{"compound": "trigonal SiGe₂", "space_group": "No. 164", "method": "DFT-r2SCAN", "lowest optical phonon frequency at Γ (imaginary shown as negative) [cm⁻¹]": 66.95, "average κ_L at 300 K [W/(m·K)]": 54.97, "κ_ph(300 K) perpendicular to the c axis [W/(m·K)]": 60.44, "κ_L,c(300 K) [W/(m·K)]": 44.03, "average lattice thermal conductivity of the isotopically pure crystal at 300 K [W/(m·K)]": 62.66}